Calculated properties

## Si, Te substitutional complexed with a single vacancy, charge -1, spin 1/2, about Cs symmetry, nucleus: Si with 4 Si at 2.36 to 2.39 Å, 4.05 Å from the atom with the most spin, mean of 2 alike
PBEsol on HSE06 geometries results
Voronoi atomic spin population ρ: 0.027 electrons

## cubic Ta in Im-3m, sheared along [001] on (110), cell otherwise free to relax
RPBE results
remark: the same calculation in r2SCAN missed its lab check; in r2SCAN an instability sets in before the peak
theoretical shear strength at the first true-stress peak: 14.8 GPa